Calculated properties

## As2Bi3GaIn4 (I-4m2)
DFT-PBE results
remark: doubtful: differences from other cells or methods may come from unequal k-meshes, smearings or other settings
minimum optical phonon frequency ω_min at the Γ point (imaginary modes negative): 18.39 cm⁻¹